[DFT-r2SCAN] tetragonal Ti4NbCo3 intermetallic (space group P4/mmm) (remark: doubtful: the cells may be in different spin or electronic states, so their differences needn't come from the stated change): density ρ = 6.644 g/cm^3, mean nearest-neighbour (NN) spacing = 2.620 angstrom, lattice constant a = 2.986 angstrom, c = 12.93 angstrom, average distance from the Nb site to its 8 nearest neighbors = 2.896 angstrom
[DFT-r2SCAN] orthorhombic BiAuOSe (space group Cmme): density ρ = 10.59 g/cm^3, mean nearest-neighbour (NN) spacing = 2.435 angstrom, lattice constant a = 5.657 angstrom, cell parameter along the b axis = 5.702 angstrom, c = 9.739 angstrom, average distance from the Se site to its 2 nearest neighbors = 2.516 angstrom
[DFT-r2SCAN] CaFe3ZnAl (space group P2/m): density ρ = 5.120 g/cm^3, mean nearest-neighbour (NN) spacing = 2.581 angstrom, lattice constant a = 5.194 angstrom, cell parameter along the b axis = 4.033 angstrom, c = 5.236 angstrom, ∠(a, c) of the conventional cell = 117.5 °
[DFT-r2SCAN] cubic strontium cadmium sulfide Sr3CdS4 (space group Pm-3m): density ρ = 4.033 g/cm^3, mean nearest-neighbour (NN) spacing = 2.959 angstrom, lattice constant a = 5.918 angstrom, average distance from the Cd site to its 6 nearest neighbors = 2.959 angstrom